## YF3(010), top Y atom (originally bonded to 8 F) carrying 3 Me2amd (the surface has 3 F fewer; Me2amd = N,N'-dimethylacetamidinate), 1.66 nm² cell
r²SCAN+rVV10 results
remark: a state may be metastable
Bader charge of the Y atom: 2.24 e
total Bader charge of the ligands: -2.03 e
outward displacement of the Y atom: 2.08 Å
length of the Y atom's shortest bond to the surface: 2.20 Å
number of the Y atom's remaining bonds to the surface: 1

## tetragonal BaTiO3, Y substituting for Ti
r²SCAN results
remark: the perfect host is probably unstable at 0 K
Bader charge of the Y atom (defect charge +1): 2.19 e

## pristine bixbyite Y2O3(111) surface, top Y atom (originally bonded to 5 O) carrying 1 dmae (the surface has 1 H on its O atoms; dmae = 2-dimethylaminoethoxide), A = 1.94 nm² per surface cell
r²SCAN+rVV10 results
remark: a state may be metastable
Bader charge of the Y atom: 2.20 e
total Bader charge of the ligands: -0.80 e
outward displacement of the Y atom: 0.05 Å
length of the Y atom's shortest bond to the surface: 2.16 Å
number of the Y atom's remaining bonds to the surface: 4